With optB88-vdW, we obtain for a (11-20) slab of WCo intermetallic (R-3m, no. 166) (4.0 Å thick) a magnetic moment per atom of 0.4 μ_B/atom.
Calculations on Fe5Co2Ni5 intermetallic (C2/m, no. 12) with BEEF-vdW yield a magnetic moment per atom of 1.6 μ_B/atom.
With r2SCAN+rVV10, we obtain for the potassium iron molybdenum oxide KFeMo2O8 (P-3m1, no. 164) a magnetic moment per atom of 0.4 μ_B/atom.
With DFT (LDA), we obtain for the (10-10) surface of Ti3Co2Cu (P-3m1) (14.5 Å film) a magnetic moment per atom of 0.0 μ_B/atom.
With optPBE-vdW, we obtain for Fe3Ni2Pd3 intermetallic (Cmmm, no. 65) a magnetic moment per atom of 1.3 μ_B/atom.
With DFT-PBEsol, we obtain for a (110) slab of vanadium tin sulfide VSnS4 (Imma, no. 74) (9.8 Å thick) (remark: doubtful) a magnetic moment per atom of 0.1 μ_B/atom.
With DFT (LDA), we obtain for the dysprosium thallium selenide DyTlSe2 (R-3m, no. 166) a magnetic moment per atom of 1.2 μ_B/atom.
Calculations on a (101) slab of CoPd4Al5 intermetallic (P4/mmm, no. 123) (11.6 Å thick) with DFT-HSE06 yield a magnetic moment per atom of 0.1 μ_B/atom.
With r2SCAN+rVV10, we obtain for Mg2CoBr6 (P-31m) a magnetic moment per atom of 0.3 μ_B/atom.
Calculations on RbMoPO5Cl (P4/nmm) with DFT-PBEsol yield a magnetic moment per atom of 0.1 μ_B/atom.
With DFT-PBEsol, we obtain for a (0001) slab of TaCo3 intermetallic (P63/mmc, no. 194) (6.2 Å thick) a magnetic moment per atom of 0.6 μ_B/atom.
Calculations on a (10-10) slab of MgFe2 intermetallic (P63/mmc, no. 194) (8.3 Å thick) with HSE12 yield a magnetic moment per atom of 1.9 μ_B/atom.